## ordered ScIn0.5Ga0.5O3 [Cm, #8]
DFT (PBE) results
unit-cell parameter a: 11.46 angstrom
lattice constant b: 3.217 angstrom
length of lattice vector c: 7.083 angstrom

## 4H-SiC [P63mc], Sb substituting for Si (site 2 of 2), 1 in 16
DFT (PBE) results
unit-cell parameter a: 3.134 angstrom
length of lattice vector c: 10.23 angstrom
average bond length at the dopant site (4 nearest neighbors): 2.075 angstrom
volume change per atom: 2.929 %

## ordered Si0.875Ge0.125 [Cm, #8]
r2SCAN meta-GGA results
unit-cell parameter a: 14.36 angstrom
lattice constant b: 3.849 angstrom
length of lattice vector c: 6.660 angstrom

## Pd1 Ru1 Si4 [R-3m, #166]
DFT (PBEsol) results
unit-cell parameter a: 4.006 angstrom
length of lattice vector c: 19.77 angstrom